DFT results

r²SCAN+U shifted to the HSE06 gap predicts that Co3O3(PO4) (R3m) has a refractive index at 589 nm (across c) of 2.22 and a refractive index at 589 nm (along c) of 2.41.